First-principles data

Formula & System & Functional & Remark & Result \\
\hline
a-GaZnO (Ga:Zn = 1:1) & Zn atom (bonded to 4 O; 3.67 Å from the defect) at an O vacancy holding one H (charge -1; as H on metal; the missing O was bonded to 1 Ga and 3 Zn; nearest metals Ga at 1.5 Å, Zn at 1.7 Å, Zn at 1.8 Å, Zn at 2.0 Å and Ga at 3.3 Å) & DFT-r2SCAN & such values missed their lab check; a learned potential made the glass; metals trap two of the electrons, and in HSE06 such forms are almost never as stable as charge +1; the sign means little, as η is near 1 & quadrupole coupling C_Q of ⁶⁷Zn -20.7 MHz; field-gradient asymmetry η 0.95 \\
monoclinic hafnium oxide & substitutional manganese impurity at the hafnium site, charge 0, spin 3/2, about C1 symmetry, nucleus: O with 1 Mn at 2.03 Å and 3 Hf at 2.16 to 2.27 Å, 2.03 Å from the atom with the most spin & r2SCAN on HSE06 geometries & - & quadrupole coupling eQVzz/h of ¹⁷O -3.52 MHz; net spin on the atom (in its Voronoi cell) -0.011 electrons \\
the gas-phase reaction TaI5 → TaI4 + I & - & r2SCAN-D4//PBE0-D3(BJ) & not checked against measurements & reaction enthalpy at 298 K 184.7 kJ/mol \\
bare TiN (100) substrate & C atom (in C2H6N; bonded to 3 H and N; one of 2 alike) of the adsorbed product of the step Hf(NMe2)4 → Hf(NMe2)3* + NMe2*, areal coverage of 0.86 per square nanometer & RPBE ΔSCF on r2SCAN+rVV10 geometries & not checked against measurements; the program warned about the relaxation's electronic state; the product may have lower forms; the hole is probably overscreened in this small cell & core-level C 1s binding-energy shift (relative to C bonded to 3 H and N in gaseous Hf(NMe2)4, after adding the adsorbate-free surface's work function) -2.18 eV \\